{"formula": "ScGaAl2N4", "sg": "Pmm2", "case": "biaxial ε_∥ = +3%, (001) plane", "xc": "PBEsol", "V/N [Å3/atom]": 12}
{"formula": "LaAlSeS", "sg": "Pm", "xc": "r²SCAN", "V/N [Å3/atom]": 24}
{"formula": "In2Al2NSb3", "sg": "Pmm2", "xc": "LDA", "V/N [Å3/atom]": 25}
{"formula": "LuAu2GaS4", "sg": "I-4", "xc": "r²SCAN", "V/N [Å3/atom]": 23}
{"formula": "Mg2BeHgZn2Te4S2", "sg": "P1", "xc": "r²SCAN", "V/N [Å3/atom]": 27}
{"formula": "HfZr3Cu2", "sg": "P4mm", "xc": "r²SCAN+D3(BJ)-ATM", "V/N [Å3/atom]": 19}
{"formula": "WCo2Ni", "sg": "P4/mmm", "xc": "HSE06", "V/N [Å3/atom]": 11}
{"formula": "Nb4TaCN4", "sg": "P-6m2", "xc": "r²SCAN", "V/N [Å3/atom]": 11}
{"formula": "Ti2PdSi2", "sg": "Immm", "xc": "r²SCAN", "V/N [Å3/atom]": 15}
{"formula": "tantalum phosphide (TaP)", "sg": "I4_1md", "case": "[110] axis strained uniaxially by -1.6%", "xc": "B1WC", "V/N [Å3/atom]": 15}
{"formula": "In2Al2P3As", "sg": "R3m", "xc": "MS0", "V/N [Å3/atom]": 24}
{"formula": "MnCoP4", "sg": "P2/m", "xc": "r²SCAN", "V/N [Å3/atom]": 13}